{"compound": "Na₂RuClBr₅", "space_group": "I4mm, tetragonal", "method": "DFT-PBEsol", "V/N [Å^3/atom]": 28.4}
{"compound": "Cd2HgZnS4", "space_group": "R3m", "method": "DFT-PBEsol", "V/N [Å^3/atom]": 23.4}
{"compound": "Ge₅Si₇", "space_group": "P3m1, trigonal", "method": "PET-OMAD-S (machine-learned potential)", "V/N [Å^3/atom]": 21.0}
{"compound": "CdSnGeZnO₄", "space_group": "Pm, monoclinic", "method": "DFT-PBEsol", "V/N [Å^3/atom]": 14.1}
{"compound": "HfNb", "space_group": "Cmmm", "method": "DFT-PBEsol", "V/N [Å^3/atom]": 19.2}
{"compound": "Ba₅SSe₄", "space_group": "Immm, orthorhombic", "method": "MACE-MPA-0 (machine-learned potential)", "V/N [Å^3/atom]": 36.4}
{"compound": "MgIn₈", "space_group": "I4/mmm, tetragonal", "method": "PBEsol+D3(BJ)", "V/N [Å^3/atom]": 23.7}
{"compound": "KBaP", "space_group": "F-43m, cubic", "method": "DFT-r2SCAN", "V/N [Å^3/atom]": 37.1}